DFT results

formula  space group  theory  remark  ΔE<sub>f</sub> [eV atom⁻¹]
Mg<sub>4</sub>PAsI<sub>2</sub>  P2/m, no. 10  LDA  -  -0.90
Li<sub>4</sub>AgCl<sub>5</sub>  R-3m, no. 166  HSE  -  -1.66
ordered In<sub>0.8</sub>Al<sub>0.2</sub>As  I-4m2, no. 119  GGA-PBEsol  -  -0.23
ordered Mg<sub>0.5</sub>Zn<sub>0.5</sub>Se  I-42d, no. 122  LDA  -  -0.94
Ir<sub>3</sub>CuAl<sub>4</sub>  P4/mmm, no. 123  r²SCAN  -  -0.84
Sr<sub>2</sub>CaAg  P4mm, no. 99  MS-B86bl  -  -0.12
CaTiN<sub>2</sub>  Pmmn, no. 59  r²SCAN  -  -1.68
P<sub>2</sub>Te<sub>5</sub>  C2/m, no. 12  optB86b-vdW  doubtful: it includes the strain energy of another functional's geometry  0.14
Sr<sub>2</sub>CuO<sub>2</sub>I  R-3m, no. 166  GGA-PBEsol  -  -2.05
C<sub>6</sub>N<sub>6</sub>O<sub>3</sub>  P6<sub>3</sub>/m, no. 176  r²SCAN  doubtful: it includes the strain energy of another functional's geometry  0.05
InGa3P2Sb2  C2  LDA  -  -0.22
Zr2AuAl2  P4/mbm  N12  -  -0.57
Pb2MgSn2S5  R-3m  optB86b-vdW  doubtful: it includes the strain energy of another functional's geometry  -0.80
In<sub>4</sub>AlP<sub>4</sub>Bi  Imm2, no. 44  PET-OMAD-S (machine-learned potential)  -  -0.18
AlCoIrNi  Pmmm, no. 47  LDA  doubtful: it includes the strain energy of another functional's geometry  -0.35
ordered Sn<sub>0.5</sub>Ge<sub>0.5</sub>O<sub>2</sub>  P-42<sub>1</sub>m, no. 113  BLYP  -  -1.53
Ti4AuSiN2  P-6m2  GGA-PBEsol  -  -1.31
Pd<sub>2</sub>AgB  R3m, no. 160  r²SCAN  -  -0.15
SrSF6  C2  LDA  doubtful: it includes the strain energy of another functional's geometry  -2.64
WCo<sub>2</sub>Ni  P4/mmm, no. 123  HSE  doubtful: it includes the strain energy of another functional's geometry  0.45
CaBiN  Pmmn, no. 59  HSE  -  -0.41
Au<sub>4</sub>ZnGe<sub>2</sub>  P4/mmm, no. 123  PET-OMat-S (machine-learned potential)  -  0.01
PbHgS2  Amm2  r2SCAN+rVV10  -  -0.35
NaSrIrH<sub>6</sub>  P3m1, no. 156  r2SCAN+rVV10  -  -0.57